Calculated properties

When a complex of a substitutional Sr impurity at the Hf site and a Cu interstitial in m-hafnium dioxide (charge +2, spin 1/2, about C1 symmetry, nucleus: Cu with 4 O at 1.81 to 1.83 Å and 2 Hf at 2.58 to 2.59 Å, part of the defect, 3.7 Å from the atom with the most spin) is calculated with r²SCAN on HSE06 geometries, the net unpaired spin inside the atomic Voronoi polyhedron is 0.000 electrons.